Computed values

We ran PBEsol on K2NiF4-type La2NiO4 ([001] axis strained uniaxially by +1.5%) (remark: not the ground state; doubtful) and found that its energy relative to the unstrained cell is 1.199 meV/atom and its uniaxial stress, positive in tension is 2.089 GPa.
We ran r²SCAN+rVV10 on Ge1 Sb1 Te3 (P2_1/m) (applied [010]–[100] shear of +0.75%) and found that its energy relative to the unstrained cell is 0.124 meV/atom and its shear stress is 0.129 GPa.
We ran PBEsol on Fe6 In1 Sb1 (P4/mmm) (+2.4% biaxial strain parallel to (001)) and found that its energy relative to the unstrained cell is 5.643 meV/atom and its mean in-plane stress, positive in tension is 2.396 GPa.
We ran r2SCAN on Au2 V1 (Cmcm) (+3.6% biaxial strain parallel to (010)) (remark: doubtful) and found that its energy relative to the unstrained cell is 33.39 meV/atom and its mean in-plane stress, positive in tension is 7.982 GPa.